Calculated properties

CsK2Cu3Sb2 (cesium potassium copper antimonide) (R-3m), neutral V(Sb), 32-atom supercell / r2SCAN+D3(BJ) (remark: doubtful: the moment doesn't fit the electron count, so bands are partly filled on this k-mesh) / total spin magnetic moment of the cell 0.750 μB / maximum site-projected spin moment 0.023 μB
CoNi2Si3 (cobalt nickel silicide) (P4/mmm) / GGA-PBEsol / reflectivity R(λ = 589 nm) 52.78 % / refractive index at a wavelength of 589 nm 2.540 / extinction coefficient k at 589 nm 2.998 / refractive index at a wavelength of 193 nm 2.466 / extinction coefficient k at 193 nm 3.745
C5OZr6 (C2/m) / BEEF-vdW / electronic DOS in a window of about ±0.4 eV centered on the Fermi energy 0.228 states/eV per atom
BiRu3O6 (R3), neutral O vacancy (4-fold site), 30-atom cell, from the pure elements / HSE (remark: doubtful: it includes the strain energy of another functional's geometry) / formation energy E_f 2.50 eV
BCaNPd (P4/nmm), Ba(Ca), 1 of 16 replaced / SOGGA / computed HOMO-LUMO energy gap ΔE_HL 0.000 eV
Rb2Se5 (rubidium selenide) (C2/m) / GGA-PBEsol / transverse sound velocity v_t of the polycrystalline aggregate 1.526 km s⁻¹ / Θ_D (elastic) 162.8 K
Pt2Ga2Al (P-3m1), Si substituting for Ga, 1 in 18 / r2SCAN+SOC (remark: doubtful: it includes the strain energy of another functional's geometry) / energy of substitution 0.41 eV
Ti3Pt2NiGe3 (titanium platinum nickel germanide) (P3m1), (11-20) face, slab thickness = 6.2 Å / HSE / computed E_g 0.00 eV